{"compound": "Mg₂BiAsP₂", "space_group": "P1, #1", "method": "HSE06", "Bi–neighbour distance averaged over the 2 closest atoms [angstrom]": 2.700}
{"compound": "Lu₃Bi₂SbO₆", "space_group": "C2/m, #12", "method": "r²SCAN", "Bi–neighbour distance averaged over the 2 closest atoms [angstrom]": 2.371, "Sb–neighbour distance averaged over the 2 closest atoms [angstrom]": 2.321}
{"compound": "Ba4Cd2BiAs3", "space_group": "Cm", "method": "r²SCAN", "Bi–neighbour distance averaged over the 2 closest atoms [angstrom]": 3.111, "As–neighbour distance averaged over the 2 closest atoms [angstrom]": 2.838}